Computed values

LAK predicts that orthorhombic Ta2Se5 (Cmmm) (under 0.5 GPa) (remark: doubtful: the average over energy may be far from the value at the Fermi level itself, and can even change the other way) has a density of states within about 0.2 eV of the Fermi level of 0.551 states/eV per atom. GGA-PBEsol predicts that monoclinic HfNiGeSi (Pm) (under biaxial strain of +2.4% in the (001) plane) has a density of states within about 0.2 eV of the Fermi level of 0.549 states/eV per atom and a mean in-plane stress, positive in tension of 3.631 GPa. rSCAN predicts that TiSi (Cmmm) has a density of states within about 0.2 eV of the Fermi level of 0.496 states/eV per atom. r²SCAN predicts that trigonal WMo3N4 (P-3m1) (uniaxial strain ∥ [0001]: -1.5%) has a density of states within about 0.2 eV of the Fermi level of 0.344 states/eV per atom, an energy relative to the unstrained cell of 4.939 meV/atom and a uniaxial stress, positive in tension of -10.41 GPa.